DFT results

formula	space group	case	functional	remark	result
Ag<sub>2</sub>TlAlS<sub>4</sub>	I-4, No. 82	point defect In<sub>Al</sub>, 1 in 4	DD-RSH-CAM	-	calculated gap between filled and empty levels 1.534 eV
CdHg3Se4	I-42m	I substituting for Se, 1 in 16	HSE06 hybrid DFT	-	calculated gap between filled and empty levels 0.000 eV
Al<sub>6</sub>As<sub>5</sub>Sb	P3m1, No. 156	point defect Ti<sub>Al</sub> (site 6 of 6), 1 in 24	DFT-LDA	-	calculated gap between filled and empty levels 0.000 eV
α-cristobalite GeO<sub>2</sub>	-	point defect Rh<sub>Ge</sub>, 1 in 8	MGGAC	-	calculated gap between filled and empty levels 1.176 eV
Sr<sub>2</sub>GeO<sub>4</sub>	P2<sub>1</sub>/c, No. 14	point defect Pt<sub>Ge</sub>, 1 in 4	HISS	-	calculated gap between filled and empty levels 2.468 eV; net spin moment of the cell 2 μB; largest spin moment on one atom 0.865 μB
Sn<sub>5</sub>Ge<sub>5</sub>Si<sub>2</sub>	P3m1, No. 156	point defect Sb<sub>Ge</sub> (site 1 of 5), 1 in 15	TM	-	calculated gap between filled and empty levels 0.000 eV
Ag2CuPTe4	I-4	Cd replacing Ag (site 2 of 2), on 1 of 8 sublattice sites	optB88-vdW	-	calculated gap between filled and empty levels 0.000 eV
LaBiTe	Pnma	neutral Bi-on-Te antisite, 24-atom cell	rVV10	-	calculated gap between filled and empty levels 0.000 eV
Ta<sub>2</sub>S	-	nanosheet	HSE06 hybrid DFT	-	calculated gap between filled and empty levels 0.000 eV
NiB<sub>2</sub>SiO<sub>6</sub>	R-3, No. 148	point defect Fe<sub>Ni</sub>, 1 in 7	HSE06 hybrid DFT	-	calculated gap between filled and empty levels 3.502 eV; net spin moment of the cell 16 μB; largest spin moment on one atom 3.707 μB
Ge5Si3	P-4m2	neutral Si vacancy (next to 2 Ge and 2 Si), 32-atom cell	HSE06 hybrid DFT	-	calculated gap between filled and empty levels 0.000 eV
Cu<sub>2</sub>CdSnS<sub>2</sub>Se<sub>2</sub>	C2, No. 5	point defect Ga<sub>Sn</sub>, 1 in 4	MS1	-	calculated gap between filled and empty levels 0.000 eV
chalcopyrite CuGaSe<sub>2</sub>	-	point defect Rh<sub>Cu</sub>, 1 in 8	GGA-PBEsol	doubtful: the moment doesn't fit the electron count, so bands are partly filled on this k-mesh	calculated gap between filled and empty levels 0.000 eV
SrCaGe	P31m	Ba substituting for Sr, 1 in 9	r2SCAN meta-GGA	-	calculated gap between filled and empty levels 0.041 eV
hexagonal GaTe	-	point defect Be<sub>Ga</sub>, 25% Be	HSE06+D3(BJ)	-	calculated gap between filled and empty levels 0.000 eV
In3P2Sb	P3m1	neutral P-on-Sb antisite (site 1 of 2), 48-atom cell	r2SCAN+D4	-	calculated gap between filled and empty levels 0.000 eV
In<sub>2</sub>Ga<sub>4</sub>P<sub>3</sub>Sb<sub>3</sub>	P3m1, No. 156	point defect Al<sub>Ga</sub> (next to 3 P and 1 Sb), 25% Al	HSE06 hybrid DFT	-	calculated gap between filled and empty levels 0.000 eV
CsCOF<sub>3</sub>	P2<sub>1</sub>/c, No. 14	point defect Al<sub>C</sub>, 12.5% Al	HSE12	-	calculated gap between filled and empty levels 4.075 eV; net spin moment of the cell 1 μB; largest spin moment on one atom 0.741 μB
GaAl<sub>6</sub>P<sub>6</sub>As	R3m, No. 160	point defect V<sub>P</sub><sup>0</sup> (site 2 of 6), 42-atom cell	HSE06 hybrid DFT	-	calculated gap between filled and empty levels 0.000 eV
Ge<sub>2</sub>Sb<sub>4</sub>STe<sub>7</sub>	Cm, No. 8	point defect V<sub>Te</sub><sup>0</sup> (site 2 of 7), 42-atom cell	HSE06 hybrid DFT	-	calculated gap between filled and empty levels 0.000 eV
HfZrZn<sub>2</sub>	P4/mmm, No. 123	point defect C<sub>i</sub><sup>0</sup>, 32-atom cell	GGA-PBEsol	-	calculated gap between filled and empty levels 0.000 eV
In<sub>4</sub>P<sub>2</sub>AsSb	I-4, No. 82	-	rVV10	-	calculated gap between filled and empty levels 0.024 eV
In<sub>3</sub>Al<sub>3</sub>B<sub>2</sub>N<sub>8</sub>	Cmm2, No. 35	point defect Pb<sub>In</sub> (site 2 of 2), 1 in 6	optB86b-vdW	-	calculated gap between filled and empty levels 0.000 eV
HfPt<sub>2</sub>S<sub>2</sub>Se<sub>4</sub>	P3m1, No. 156	point defect V<sub>Se</sub><sup>0</sup> (site 3 of 4), 36-atom cell	HSE06+D3(BJ)	-	calculated gap between filled and empty levels 0.138 eV